| crystal | system | theory | remark | result |
|---|---|---|---|---|
| tetragonal polymorph of Hf₀.₇₅Zr₀.₂₅O₂ (P42/nmc) with silicon replacing 6.25% of the host cations | stress-free, Hf₂₃Zr₇Si₂O₆₄ SQS supercell, one configuration | HSE06 on r²SCAN+rVV10 geometries | not checked against measurements; the tetragonal cell is distorted, and is tetragonal only on average | calculated band gap (counting any defect levels) 5.99 eV |
| O-deficient, Be-doped monoclinic HfO₂ (P21/c), 3.12% of cation sites holding Be and 1.56% of O sites empty for charge neutrality | epitaxially strained to the (111) plane of the polar phase at 0% biaxial strain, in its own lowest-energy orientation, single Hf₃₁BeO₆₃ SQS | HSE06 on r²SCAN+rVV10 geometries | not checked against measurements; the monoclinic phase is strongly distorted | calculated band gap (counting any defect levels) 5.73 eV |
| La/K co-doped perovskite BaZrO₃ (1 La_Ba + 1 K_Ba per 8 f.u.) | minimum-energy configuration among those examined, no residual stress, sp. gr. P4̄m2 | HSE06 on r²SCAN+rVV10 geometries | not checked against measurements | calculated band gap 4.90 eV |
| Hf₀.₅Zr₀.₅O₂:Mg (Pca2₁, 6.25% cation-site substitution, 3.12% of O sites vacant for charge balance) | (111)-oriented film at 0% epitaxial strain, biaxial, one Hf₁₅Zr₁₅Mg₂O₆₂ special quasirandom structure, uniform switching through the t-phase | HSE06 on r²SCAN+rVV10 geometries | the tetragonal structure is distorted | calculated band gap (at the transition state) 5.66 eV |
| wurtzite-structure AlN containing 8.33 at.% magnesium and 8.33 at.% silicon relative to total cations | (0001)-oriented film at +1% epitaxial strain, biaxial, one Al₄₀Mg₄Si₄N₄₈ special quasirandom structure, uniform switching through the hexagonal layered (h-BN-type) phase | HSE06 on r²SCAN+rVV10 geometries | - | calculated band gap (at the transition state) 4.53 eV |
| zincblende Zn₀.₆₇Mg₀.₃₃O with 4.17% Hf and 4.17% charge-compensating vacancies on the cation sublattice | stress-free, Zn₂₈Mg₁₆Hf₂O₄₈ SQS supercell, one configuration | HSE06 on r²SCAN+rVV10 geometries | this method missed its lab check | calculated band gap (counting any defect levels) 2.86 eV |
| antipolar orthorhombic (Pbca) HfO₂ with Sr on 3.12% of cation sites, compensating vacancies on 1.56% and uncompensated vacancies on 3.12% of O sites | stress-free, Hf₃₁SrO₆₁ SQS supercell, one configuration | HSE06 on r²SCAN+rVV10 geometries | not checked against measurements | calculated band gap (counting any defect levels) 1.48 eV |
| Ga/P co-doped tetragonal Hf₀.₅Zr₀.₅O₂ (P42/nmc) with 3.12% Ga and 3.12% P on the cation sites | stress-free, Hf₁₅Zr₁₅GaPO₆₄ SQS supercell, one configuration | HSE06 hybrid DFT | not checked against measurements; the tetragonal cell is distorted, and is tetragonal only on average | calculated band gap (counting any defect levels) 5.93 eV |
| wurtzite-structure AlN containing 16.7 at.% zinc and 16.7 at.% silicon relative to total cations | (0001)-oriented film at +2% epitaxial strain, biaxial, one Al₃₂Zn₈Si₈N₄₈ special quasirandom structure, uniform switching through the hexagonal layered (h-BN-type) phase | HSE06 on r²SCAN+rVV10 geometries | - | calculated band gap (at the transition state) 3.77 eV |
| Fe-doped wurtzite GaN with Fe on 4.17% of cation sites | zero stress, single Ga₄₆Fe₂N₄₈ SQS, lowest-energy unconstrained switching path found, 48 f.u. reversed | HSE06 on r²SCAN+rVV10 geometries | - | calculated band gap (at the transition state) 3.04 eV |
| vacancy-compensated, anion-doped Pca2₁ HfO₂ with C on 1.56% of anion sites and 1.56% of O sites empty | mechanically free, Hf₃₂CO₆₂ cell, lowest of the unconstrained pathways found for reversing the polarization of 32 formula units | HSE06 on r²SCAN+rVV10 geometries | - | calculated band gap (at the transition state) 4.32 eV |
| Zn-Ge codoped zincblende AlN with 12.5% and 12.5% of the cations replaced, respectively | stress-free, Al₃₆Zn₆Ge₆N₄₈ SQS supercell, one configuration | HSE06 on r²SCAN+rVV10 geometries | this method missed its lab check | calculated band gap (counting any defect levels) 3.52 eV |
| strontium-doped HfO₂, antipolar orthorhombic phase (Pbca), 6.25% of cation sites doped, 3.12% of oxygen sites vacant as compensation | epitaxially strained to the (111) plane of the polar phase at 0% biaxial strain, in its own lowest-energy orientation, single Hf₃₀Sr₂O₆₂ SQS | r2SCAN meta-GGA | not checked against measurements | calculated band gap (counting any defect levels) 4.65 eV |
| P42/nmc HfO₂ containing 6.25 cation% Al, 6.25 cation% Gd and compensating vacancies on 3.12% of O sites | stress-free, Hf₂₈Al₂Gd₂O₆₂ SQS supercell, one configuration | HSE06 on r²SCAN+rVV10 geometries | not checked against measurements; the tetragonal cell is distorted, and is tetragonal only on average; 4f levels left out | calculated band gap (counting any defect levels) 5.92 eV |
| Ba-W co-doped m-Hf₀.₅Zr₀.₅O₂ (P21/c), 3.12 cat% Ba and 3.12 cat% W | stress-free, Hf₁₅Zr₁₅BaWO₆₄ SQS supercell, one configuration | HSE06 on r²SCAN+rVV10 geometries | not checked against measurements | calculated band gap (counting any defect levels) 3.44 eV |
| HfO₂:Sc (Pca2₁, 12.5% cation-site substitution, 3.12% of O sites vacant for charge balance) | (111)-oriented film at 0% epitaxial strain, biaxial, one Hf₂₈Sc₄O₆₂ special quasirandom structure, uniform switching through the t-phase | HSE06 on r²SCAN+rVV10 geometries | the tetragonal structure is distorted | calculated band gap (at the transition state) 5.71 eV |
| parallel bilayer of GaSe-type AlS on GaS in AbbA BccB stacking | stacking notation starts at the bottom, capitals mark anions, common in-plane lattice imposed on the layers | HSE06 on r²SCAN+rVV10 geometries | not checked against measurements | calculated band gap 2.58 eV |
| wurtzite-structure GaN containing 16.7 at.% magnesium and 16.7 at.% silicon relative to total cations | (0001) epitaxial film, 0% biaxial strain, alloy modeled by one Ga₃₂Mg₈Si₈N₄₈ SQS, polarization reversal of 48 formula units along the lowest path found without constraints | HSE06 on r²SCAN+rVV10 geometries | - | calculated band gap (at the transition state) 3.17 eV |
| yttrium- and gadolinium-doped Pca2_1 ZrO₂ with the two dopants on 3.12% and 3.12% of the cation sites respectively and 1.56% of the O sites vacant for charge compensation | zero stress, single Zr₃₀YGdO₆₃ SQS, lowest-energy unconstrained switching path found, 32 f.u. reversed | HSE06 on r²SCAN+rVV10 geometries | 4f levels left out | calculated band gap (at the transition state) 5.10 eV |
| (Mg, V)-codoped AlN in the rocksalt structure (25% and 12.5% of cation sites, respectively) | stress-free, Al₃₀Mg₁₂V₆N₄₈ SQS supercell, one configuration | DFT (PBEsol) | the same calculation in HSE06 missed its lab check | calculated band gap (counting any defect levels) 0.69 eV |
| cation-codoped polar orthorhombic ZrO₂ containing Ba (6.25% of cation sites) and Nb (12.5% of cation sites) | zero stress, single Zr₂₆Nb₄Ba₂O₆₄ SQS, lowest-energy unconstrained switching path found, 32 f.u. reversed | HSE06 on r²SCAN+rVV10 geometries | - | calculated band gap (at the transition state) 4.02 eV |
| layered hexagonal phase of Al₀.₆₇Sc₀.₃₃N containing zinc at 4.17% and silicon at 4.17% of the cation sites, constrained to stay flat | stress-free, Al₂₈Sc₁₆Si₂Zn₂N₄₈ SQS supercell, one configuration | r²SCAN+rVV10 | the same calculation in HSE06 missed its lab check | calculated band gap (counting any defect levels) 2.01 eV |
| ZrO₂:Eu (Pca2₁, 6.25% cation-site substitution, 1.56% of O sites vacant for charge balance) | stress-free, Zr₃₀Eu₂O₆₃ SQS supercell, one configuration | HSE06 on r²SCAN+rVV10 geometries | not checked against measurements; 4f levels left out | calculated band gap (counting any defect levels) 5.07 eV |
| a 5-layer stack of MoSe2 in AbA CaC AbA BcB CaC stacking | sites lettered from the bottom, anions in capitals | HSE06 on r²SCAN+rVV10 geometries | not checked against measurements | calculated band gap 1.49 eV |
| HfO₂:Al (Pca2₁, 12.5% cation-site substitution, 3.12% of O sites vacant for charge balance) | (111) epitaxial film, -2% biaxial strain, alloy modeled by one Hf₂₈Al₄O₆₂ SQS, polarization reversal of 32 formula units along the lowest path found without constraints | HSE06 on r²SCAN+rVV10 geometries | a more distorted form of the stress-free polar phase is lower; the saddle is unconfirmed | calculated band gap (at the transition state) 5.43 eV |
| HfO₂:Ca (Pca2₁, 6.25% cation-site substitution, 3.12% of O sites vacant for charge balance) | epitaxially strained to the (111) plane of the polar phase at -2% biaxial strain, in its own lowest-energy orientation, single Hf₃₀Ca₂O₆₂ SQS | HSE06 on r²SCAN+rVV10 geometries | not checked against measurements | calculated band gap (counting any defect levels) 5.16 eV |
| antipolar orthorhombic Pbca ZrO₂ with cation fractions of 6.25% lanthanum and 6.25% niobium | epitaxially strained to the (001) plane of the polar phase at 0% biaxial strain, in its own lowest-energy orientation, single Zr₂₈La₂Nb₂O₆₄ SQS | HSE06 on r²SCAN+rVV10 geometries | not checked against measurements | calculated band gap (counting any defect levels) 4.59 eV |
| zinc blende Al0.67Sc0.33N with Zn on 8.33% of the cation sites and Hf on 8.33% of the cation sites | stress-free, one quasi-random Al24Sc16Hf4Zn4N48 cell | HSE06 on r²SCAN+rVV10 geometries | this method missed its lab check | calculated band gap (counting any defect levels) 2.92 eV |
| ZrSSe on ZrS₂ with the S plane at the interface (S-Zr-Se upward), AbC BcA stacking | stacking notation starts at the bottom, capitals mark anions, common in-plane lattice imposed on the layers | rev-vdW-DF2 | not checked against measurements | calculated band gap 0.36 eV |
| α-In₂Se₃-type AlInSe₂Te monolayer, atomic planes Se/Al/Te/In/Se from bottom to top | relaxed starting from the polar arrangement, bottom metal 4-fold, top metal 6-fold coordinated | HSE06 on r²SCAN+rVV10 geometries | not checked against measurements; another form is lower than the polar one | calculated band gap 0.57 eV |
| polar orthorhombic (Pca21) ZrO2 with Ca on 6.25% of the cation sites and W on 6.25% of the cation sites | stress-free, one quasi-random Zr28Ca2W2O64 cell, lowest unconstrained path found for polarization reversal in 32 formula units | HSE06 on r²SCAN+rVV10 geometries | - | calculated band gap (at the transition state) 4.20 eV |
| lanthanum-doped Hf₀.₅Zr₀.₅O₂, antipolar orthorhombic phase (Pbca), 12.5% of cation sites doped, 3.12% of oxygen sites vacant as compensation | epitaxially strained to the (111) plane of the polar phase at +2% biaxial strain, in its own lowest-energy orientation, single Hf₁₄Zr₁₄La₄O₆₂ SQS | r2SCAN meta-GGA | not checked against measurements | calculated band gap (counting any defect levels) 4.21 eV |